According to DFT-r2SCAN, cubic ScAgZnGa [F-43m, cubic] has a shortest Ag–Zn distance of 2.80 Å, a shortest Sc–Ga distance of 2.80 Å and a shortest Sc–Zn distance of 2.80 Å. At the DFT-r2SCAN level, triclinic KLi2SiF8 [P-1, triclinic] shows a shortest Si–F distance of 1.69 Å, a shortest Li–F distance of 1.90 Å and a shortest K–F distance of 2.66 Å. According to DFT-r2SCAN, monoclinic HgNb2O6 [C2/m, monoclinic] has a shortest Nb–O distance of 1.77 Å and a shortest Hg–O distance of 2.14 Å. At the r2SCAN+rVV10 level, monoclinic C2H4N4 [Cc, monoclinic] shows a shortest H–N distance of 1.05 Å, a shortest C–H distance of 1.09 Å, a shortest N–N bond length of 1.29 Å and a shortest C–N distance of 1.33 Å. According to r2SCAN+rVV10, CsAm2Cl8 [C2/m] has a shortest Am–Cl distance of 2.75 Å and a shortest Cs–Cl distance of 3.45 Å. At the DFT-r2SCAN level, FeRhPd2 [Pmmn] shows a shortest Fe–Rh distance of 2.67 Å and a shortest Pd–Pd bond length of 2.69 Å. According to DFT-r2SCAN, Ag2BeSiS4 [I-4] has a shortest Be–S distance of 2.12 Å, a shortest Si–S distance of 2.14 Å and a shortest Ag–S distance of 2.55 Å. According to DFT-r2SCAN, orthorhombic KCuHfSe2S [Cmcm, orthorhombic] has a shortest Cu–S distance of 2.32 Å, a shortest Cu–Se distance of 2.40 Å, a shortest Hf–S distance of 2.61 Å and a shortest K–S distance of 3.24 Å.